First-principles data

DFT-r2SCAN run on AuInSn [F-43m, No. 216], In_Au (q = 0), simulation box of 24 atoms (remark: doubtful) finished: mean density of states in a window of roughly ±0.4 eV centred on E_F = 0.348 states/eV per atom
r2SCAN+rVV10 run on L12 Pt3Ti, Li_Pt, substituted fraction x = 1/24 finished: mean density of states in a window of roughly ±0.4 eV centred on E_F = 0.740 states/eV per atom
DFT-HSE06 run on Bi2PdZr6 [P31m, No. 157], Cd_Bi, substituted fraction x = 1/6 finished: mean density of states in a window of roughly ±0.4 eV centred on E_F = 0.593 states/eV per atom
DFT-r2SCAN run on Si3C2Ge [Pmn21], neutral Si-on-Ge antisite, 24-atom cell finished: mean density of states in a window of roughly ±0.4 eV centred on E_F = 0.107 states/eV per atom